Computed values

WTaSe3Te (space group #156), Bi_{Ta} defect (next to 3 Se and 3 Te), sublattice concentration 1/8 by r2SCAN+SOC (remark: doubtful: the cells may differ in a second way, such as a distortion that only some of them made, so their differences needn't come from the stated change) -> density of states within about 0.4 eV of the Fermi level 0.310 states/eV per atom
(001) Sn3InAg surface (space group #12), film 17.4 angstroms in thickness by DFT (LDA) (remark: doubtful: it includes the strain energy of another functional's geometry) -> surface energy 0.62 J/m²
Ta4Cr (space group I4/m), (100) surface, 7.2 Å film by r2SCAN+rVV10 -> density of states within about 0.2 eV of the Fermi level 1.045 states/eV per atom
CdPb2SeTe2 (space group #156) by DFT-r2SCAN -> formation energy -0.52 eV per atom
Mn4FeNi5 (space group P2/m) by MACE-MPA-0 (machine-learned potential) -> transverse speed of sound in a polycrystal 2.946 km/s, elastic Debye temperature 438.7 K
β-As2Te3 (space group R-3m) by SG4 -> calculated gap between filled and empty levels 0.169 eV
Zn2Cu2MgSr (space group #164) by SevenNet-0 (machine-learned potential) (remark: without LO-TO splitting) -> highest zone-center phonon frequency 195 cm⁻¹
Nb2CSb (space group R-3m), (11-20) surface, 8.2 Å film by BLYP -> density of states within about 0.2 eV of the Fermi level 0.796 states/eV per atom
Zr2Ti4NbN7 (space group Immm), Mn substituting for Ti (site 1 of 2), 12.5% Mn by r2SCAN+rVV10 -> density of states within about 0.4 eV of the Fermi level 0.368 states/eV per atom, spin polarisation near the Fermi level -1.08 %, net spin moment of the cell 4.5 μB, largest spin moment on one atom 4.018 μB
FePd2Cu (space group I4/mmm), (100) surface, 5.8 Å film by DFT-HSE06 -> work function 4.49 eV
β-trisilicon tetranitride (space group #176), Nb_{Si} defect, 8.33% Nb doping by DFT-HSE06 (remark: doubtful: differences from other cells or methods may come from unequal k-meshes, smearings or other settings) -> largest spin moment on one atom 0.469 μB
(010) TlCs2As surface (space group #38), film 11.2 angstroms in thickness by DFT-r2SCAN -> calculated band gap 0.38 eV
Mg6InAl (space group P4/mmm), Ag substituting for Mg (next to 2 Al, 2 In and 8 Mg), 8.33% Ag by DFT-HSE06 -> density of states within about 0.4 eV of the Fermi level 0.383 states/eV per atom
(11-20) BiInSe2 surface (space group #160), film 8.4 angstroms in thickness by PET-OMat-S (machine-learned potential) -> surface energy 0.23 J/m²
HfTiSnS6 (space group Cm), sheet, 3 layers by PET-OMat-S+D3(BJ) (machine-learned potential) -> cleavage energy 0.40 J/m²
(11-20) GaAgMgBa surface (space group #160), film 4.7 angstroms in thickness by DFT (LDA) -> work function 2.76 eV